Calculated properties

* low-cristobalite SiO$_2$(101) with 4.9 single silanol groups per square nanometre, reaction O-SiHMe2* + O3 → O-SiHMe(OOOMe)* (oxidant's insertion; following O-H* + SiH2Me2 → O-SiHMe2* + H2; the grafted Si is bonded to one O of the surface), cell cross-section 1.63 nm² parallel to the surface: r2SCAN+rVV10 (remark: other bonds change too) Si–O distance for the bond formed in the reaction, in the product 1.68 angstrom, C–O distance for the bond formed in the reaction, in the product 1.43 angstrom
* amorphous Si2N2O with 1.7 NH2, 3.4 OH and 3.4 NH per nm², etch step (*O)2Si(OH)2 + H2O(g) → (*O)Si(OH)3 + *OH (H2O breaking the Si-O back bond, with a neighbouring group of the surface as the proton's relay; once the site has reacted with 1 H2O), at the Si that starts bonded to O at 1.60, O at 1.63, O at 1.63 and O at 1.63 Å, whose 1.63 Å bond breaks, 1.18 nm² cell: r2SCAN+rVV10 (remark: its edge-sharing tetrahedra may be unusually reactive; one patch of a glass that a learned potential made; one site of one small amorphous model; the surface is metastable, as it has a lower form) final-state length of the newly formed Si–O bond 1.60 angstrom, final-state length of the newly formed N–H bond 1.01 angstrom, final-state length of the newly formed O–H bond 0.97 angstrom